| crystal | symmetry | method | compression modulus [GPa] |
|---|---|---|---|
| Sc2AgZn | P4/mmm | r2SCAN | 85 |
| triclinic Dy₁₆O₂₃(O₂) | No. 1 | r2SCAN | 151 |
| cubic Ru₂ZrSi | No. 225 | r2SCAN | 236 |
| Th2Te3Se | P21/m | r2SCAN+rVV10 | 76 |
| rhombohedral Bi₆TaO₁₂ | No. 148 | r2SCAN | 76 |
| tetragonal SrPbTe₂ | No. 123 | r2SCAN+rVV10 | 41 |
| tetragonal Zn₂O(CN₂) | No. 115 | r2SCAN | 112 |
| orthorhombic Ta₂MoO₈ | No. 63 | r2SCAN+rVV10 | 160 |
| rhombohedral Mn₄ScN₅ | No. 166 | r2SCAN | 198 |
| GaTaW8Se3S15 | P-3m1 | r2SCAN+rVV10 | 42 |
| ZnZr2N3 | R3m | r2SCAN | 209 |
| monoclinic Cs₂RbIn₂AlSe₆ | No. 5 | r2SCAN+rVV10 | 24 |